According to PBE+D3, ZnCd3Te4 (space group P-43m) has a theoretical largest energy gap near the Fermi level of 1.133 eV and a theoretical energy gap between occupied and unoccupied states of 1.133 eV.

At the HSE06@PBE level, a neutral S vacancy (next to 3 In) in InGaS2 (space group P-6m2) (32-atom cell) shows a theoretical largest energy gap near the Fermi level of 1.101 eV and a theoretical energy gap between occupied and unoccupied states of 1.101 eV.

In the lab, undoped SiO2 (phase not stated) shows a band gap of 9.0 eV (indirect). According to HSE06, a neutral Si-site vacancy (V_Si) in orthorhombic tridymite (silicon(IV) oxide) (space group C222_1) (calculated in a cell of 36 atoms) has a theoretical largest energy gap near the Fermi level of 3.156 eV, a theoretical energy gap between occupied and unoccupied states of 2.986 eV, a total spin moment per cell of 4 Bohr magnetons and a largest atomic spin magnetic moment of 0.751 Bohr magnetons.

According to HSE06, Si incorporated on the Sb sublattice (Si_Sb) in a sheet of antimony tritelluride (Sb2Te3) (doped with 5.56% silicon) has a theoretical largest energy gap near the Fermi level of 0.497 eV, a theoretical energy gap between occupied and unoccupied states of 0.268 eV, a total spin moment per cell of 1 Bohr magnetons and a largest atomic spin magnetic moment of 0.138 Bohr magnetons.